DFT results

1. H-saturated Si(111) (one H bonded to each top Si atom) after 5.2 HF per nm² have been adsorbed, removal of one surface atom as SiF4(g), simulation cell with a 1.15 nm² cross-section parallel to the surface: HSE06//r2SCAN+rVV10 (remark: not checked against measurements; a rebuilt layer, which a real surface needn't reach; an upper bound) ΔE_removal at the most favorable site found, with any ligands drawn from the surface -0.21 eV